Calculated properties

compound; space group; case; functional; ionisation energy [eV]
SnGe2SeTe2; P3m1; (11-20) surface, 8.5 Å film; rSCAN; 4.99
molybdomenite (lead(II) selenite); -; (001)-oriented surface, 19.2 Å film; DFT (PBEsol); 5.70
CoAlO3; R-3; (0001) surface, 8.6 Å film; SCAN; 8.02
cadmium zinc telluride Cd3ZnTe4; Cm, no. 8; (010)-oriented surface, 4.5 Å film; r2SCAN meta-GGA; 5.77